DD-RSH-CAM predicts that C replacing N in sinoite (Si2ON2) (remark: this method missed its lab check) has a lowest stable charge of -1 e.
r²SCAN with HSE06 band edges gives Sr replacing C in 4H-SiC (P63mc, hexagonal) (on the 2a site with 4 Si neighbours at a mean 1.89 Å) a lowest stable charge of -1 e.
r²SCAN+rVV10 with HSE06 band edges gives Cl replacing S in 2H-MoS2 (remark: a charge may not be stable; this method missed its lab check) a lowest stable charge of -1 e.
r²SCAN+rVV10 with HSE06 band edges predicts that interstitial Co in In3AlAs4 (P-43m) (an ordered alloy) (remark: a lower state may be missing; a further charge may be stable) has a lowest stable charge of 0.00 e.
DFT-HSE06 gives Co on Ge's site in diamond-cubic Ge (Fd-3m) (remark: a charge may not be stable; a further charge may be stable; this method missed its lab check) a lowest stable charge of -2 e.
DFT-HSE06 predicts that Br on N's site in alpha-Si3N4 (P31c) (on the 6c site with 3 Si neighbours at a mean 1.73 Å) (remark: a charge may not be stable; a further charge may be stable; the carriers may be the host's own) has a lowest stable charge of -4 e.
DD-RSH-CAM gives Ru replacing Mo in α-MoTe2 (remark: a lower state may be missing) a lowest stable charge of -1 e.
DFT-HSE06 predicts that interstitial Ru in AlSb (F-43m, cubic) (remark: a lower state may be missing; a charge may not be stable; this method missed its lab check) has a lowest stable charge of -2 e.